compound; symmetry; method; average distance from Br to the nearest atom [Å]
YTaBr7Cl; P1; PBE+D3(BJ); 2.562